First-principles data

rev-vdW-DF2//r²SCAN+rVV10 predicts that the reaction C5H14NSi* → CH2* + C4H12NSi* at a full inhibitor layer of (dimethylamino)trimethylsilane (bound by SiMe3(NMe2) → SiC5H14N* + ½ H2; 2.0 per nm²) on clean (110) facet of Mo (1.54 nm² supercell) (remark: r2SCAN+rVV10 missed its lab check on layers' densities and losses) has a barrier height of 0.26 eV.
r²SCAN+rVV10 predicts that (1,3-cyclohexadiene)(p-cymene)ruthenium adsorbed on clean (0001) facet of Co (1.47 nm² supercell) (remark: a lower, reacted state exists) has an E$_{ads}$ of the molecule (negative = bound) of -1.50 eV.